Simulation summary

[r²SCAN+rVV10] t-HfO2: bulk modulus K = 210 GPa; vs observed: HfO2 (PbCl2 type, Pnma): bulk modulus 340 GPa
[perturbation theory (r²SCAN)] Al2Bi4S9 (P-3c1, #165): ion-clamped dielectric constant passed to AMSET = 10.3
[r²SCAN] MgMnTi2O6 (R3): ρ_calc = 4.30 g cm⁻³, formation energy with respect to competing phases = 3 meV per atom, cohesive energy (E_coh) = 6.16 eV per atom
[r²SCAN] Sr3CuNb2O9 (C2/m): volume = 12.9 A^3/atom
[r²SCAN] Y5Ir4Ge10 (P4/mbm), (110) surface: electron work function = 3.48 eV
[HSE06+D3] Cl3NW (P-1, #2): volume = 24.1 A^3/atom
[r²SCAN+U] CuGd3O6 (P-1, #2), temperature: 300 (remark: without scattering by spins): maximum directional κL at room temperature from the r2SCAN+U phonon Boltzmann transport equation = 3.92 W/m·K, orientation-averaged κph at room temperature with all elements monoisotopic (Boltzmann transport, r2SCAN with a Hubbard U correction) = 3.57 W/m·K, r2SCAN+U phonon thermal conductivity in the a direction at room temperature from Boltzmann transport theory = 3.80 W/m·K, lattice thermal conductivity along the b axis at room temperature (BTE, r2SCAN+U) = 3.82 W/m·K, c-axis lattice thermal conductivity at room temperature from the Boltzmann transport equation with r2SCAN+U = 3.15 W/m·K
[r²SCAN] rock-salt CHf: ρ_calc = 12.66 g cm⁻³, formation energy with respect to competing phases = -79 meV per atom, cohesive energy (E_coh) = 8.07 eV per atom, DOS at the Fermi level = 0.12 per eV per atom; vs observed: density 12.67 g/cm³ (rock salt, theoretical density), cohesive energy 8.225 eV per atom (NaCl type)